DFT results

r2SCAN meta-GGA predicts that AgPt(PO4)2 (space group P-1) has a shear modulus of 29.9 GPa, a Young's modulus of 68.6 GPa, a Poisson ratio of 0.15, a density of 5.20 g/cm³, a hydrostatic bulk modulus of 21.3 GPa and a universal anisotropy index of 4.2. r2SCAN meta-GGA gives CaGa₆Mg₆ (space group No. 71) a shear modulus of 24.0 GPa, a Young's modulus of 62.3 GPa, a Poisson ratio of 0.30, a density of 3.88 g/cm³, a hydrostatic bulk modulus of 51.8 GPa and a universal anisotropy index of 0.30. r2SCAN meta-GGA gives Zr6O (space group P-31m) a shear modulus of 54.2 GPa, a Young's modulus of 141 GPa, a Poisson ratio of 0.30, a density of 6.53 g/cm³, a hydrostatic bulk modulus of 116 GPa and a universal anisotropy index of 0.32. r2SCAN meta-GGA predicts that RhS₈Ti₄ (space group No. 12) has a shear modulus of 49.5 GPa, a Young's modulus of 122 GPa, a Poisson ratio of 0.24, a density of 3.96 g/cm³, a hydrostatic bulk modulus of 76.5 GPa and a universal anisotropy index of 0.25. r²SCAN+rVV10 gives Cs₃I₆La (space group No. 84) a shear modulus of 6.5 GPa, a Young's modulus of 16.8 GPa, a Poisson ratio of 0.28, a density of 4.49 g/cm³, a hydrostatic bulk modulus of 12.8 GPa and a universal anisotropy index of 0.10. r2SCAN meta-GGA gives Ga₂MgMn (space group No. 123) a shear modulus of 38.2 GPa, a Young's modulus of 97.4 GPa, a Poisson ratio of 0.27, a density of 5.60 g/cm³, a hydrostatic bulk modulus of 71.5 GPa and a universal anisotropy index of 0.42. r2SCAN meta-GGA predicts that AlB (space group R3m) has a shear modulus of 82.3 GPa, a Young's modulus of 206 GPa, a Poisson ratio of 0.25, a density of 2.83 g/cm³, a hydrostatic bulk modulus of 136 GPa and a universal anisotropy index of 3.0. r2SCAN meta-GGA predicts that beta-ErH₂ has a shear modulus of 63.0 GPa, a Young's modulus of 154 GPa, a Poisson ratio of 0.22, a density of 8.47 g/cm³, a hydrostatic bulk modulus of 93.1 GPa and a universal anisotropy index of 0.52. When it is measured, the density is 8.36 g/cm³ (fluorite). When ErH2 (Fm-3m) is measured, the Young's modulus is 148 GPa (film, nanoindentation). r²SCAN+rVV10 gives NaMgPSO₃·9H₂O (space group No. 4) a shear modulus of 11.6 GPa, a Young's modulus of 31.3 GPa, a Poisson ratio of 0.35, a density of 1.74 g/cm³, a hydrostatic bulk modulus of 34.6 GPa and a universal anisotropy index of 0.33. r2SCAN meta-GGA gives CoGe₄Ni (space group No. 166) a shear modulus of 46.4 GPa, a Young's modulus of 124 GPa, a Poisson ratio of 0.34, a density of 7.60 g/cm³, a hydrostatic bulk modulus of 130 GPa and a universal anisotropy index of 0.07. r2SCAN meta-GGA predicts that CuScZn₂ (space group No. 63) has a shear modulus of 38.1 GPa, a Young's modulus of 102 GPa, a Poisson ratio of 0.33, a density of 6.39 g/cm³, a hydrostatic bulk modulus of 101 GPa and a universal anisotropy index of 0.83. r2SCAN meta-GGA gives Mo₂Ta (space group No. 63) a shear modulus of 113 GPa, a Young's modulus of 295 GPa, a Poisson ratio of 0.30, a density of 12.6 g/cm³, a hydrostatic bulk modulus of 252 GPa and a universal anisotropy index of 0.29.